First-principles data

AlH3F(ads) + TiF3(ads) → TiHF3(ads) + AlH2F(ads) on Al-terminated γ-TiAl(110) by harmonic transition-state theory on RPBE//rev-vdW-DF2 (remark: a bond is so stretched that an adsorbate may be little more than its pieces; may include the slab's own magnetism; the barrier may be far too high, as the path may not begin at the reactant's lowest pose; the path may not begin at the reactant's pose) => log10(k_f/s⁻¹) at 200 °C, per site at unit coverages 6.0, log10(k_f/s⁻¹) at 300 °C, per site at unit coverages 7.1, log10(k_f/s⁻¹) at 400 °C, per site at unit coverages 7.9
cyclo[C(CH2CH3)(O)CHCHCHCH](ad) → C5H4Et(ad) + O(ad) on rhodium (111) by harmonic transition-state theory on r²SCAN+rVV10//rev-vdW-DF2 (remark: the same calculation in rev-vdW-DF2 missed its lab check on barriers; the slab's lower magnetic state isn't used) => log10(k_f/s⁻¹) at 200 °C 9.0, log10(k_f/s⁻¹) at 300 °C 9.7, log10(k_f/s⁻¹) at 400 °C 10.2, log10 of the reverse rate constant in s⁻¹ at 300 °C, per site at unit coverages -1.1
SiF(CH3)3* → Si(CH3)3* + F* on Mo(110) by harmonic transition-state theory on rev-vdW-DF2 (remark: this method missed its lab check on barriers) => log10(k_f/s⁻¹) at 200 °C 4.8, log10(k_f/s⁻¹) at 300 °C 5.9, log10(k_f/s⁻¹) at 400 °C 6.6, log10 of the reverse rate constant in s⁻¹ at 300 °C, per site at unit coverages 2.1, log10 of the reactive sticking probability at 300 °C -5.5
the reaction Ru(hfac)2(CO)2* → Ru(CF3C(O)CC(CF3)O)(hfac)(CO)2* + H* on Ru(0001), hfac: hexafluoroacetylacetonate by harmonic transition-state theory on RPBE//rev-vdW-DF2 (remark: the reactant is unbound in this method, so this means little) => log10(k_f/s⁻¹) at 200 °C 1.7, log10(k_f/s⁻¹) at 300 °C 3.8, log10(k_f/s⁻¹) at 400 °C 5.2
elementary step CH2C(O)O* + O* → CHC(O)O* + OH* on Ir(211) by harmonic transition-state theory on r²SCAN+rVV10//rev-vdW-DF2 (remark: the same calculation in rev-vdW-DF2 missed its lab check on barriers) => log10(k_f/s⁻¹) at 200 °C, per site at unit coverages -5.1, log10(k_f/s⁻¹) at 300 °C, per site at unit coverages -2.0, log10(k_f/s⁻¹) at 400 °C, per site at unit coverages 0.2, log10 of the reverse rate constant in s⁻¹ at 300 °C, per site at unit coverages -2.2
C54-TiSi2(111), Si-terminated: cyclo[CH2CH2CH2CHCH]* → cyclo[CH2CH2CHCHCH]* + H* by harmonic transition-state theory on rev-vdW-DF2 (remark: this method missed its lab check on barriers) => log10(k_f/s⁻¹) at 200 °C 4.2, log10(k_f/s⁻¹) at 300 °C 5.8, log10(k_f/s⁻¹) at 400 °C 7.0, log10 of the reverse rate constant in s⁻¹ at 300 °C, per site at unit coverages 7.5, log10 of the reactive sticking probability at 300 °C -5.8
the reaction CuO(Me-amd)* → CuO* + Me-amd* on Cu(111), Me-amd: N,N'-dimethylacetamidinate by harmonic transition-state theory on r²SCAN+rVV10//rev-vdW-DF2 (remark: the same calculation in rev-vdW-DF2 missed its lab check on barriers) => log10(k_f/s⁻¹) at 200 °C 3.7, log10(k_f/s⁻¹) at 300 °C 5.3, log10(k_f/s⁻¹) at 400 °C 6.4, log10 of the reverse rate constant in s⁻¹ at 300 °C, per site at unit coverages 11.5
NH2* → NH* + H* on the Al-terminated Al3Ti(110) surface by harmonic transition-state theory on RPBE//rev-vdW-DF2 => log10(k_f/s⁻¹) at 200 °C 3.1, log10(k_f/s⁻¹) at 300 °C 4.9, log10(k_f/s⁻¹) at 400 °C 6.1, log10 of the reverse rate constant in s⁻¹ at 300 °C, per site at unit coverages 5.0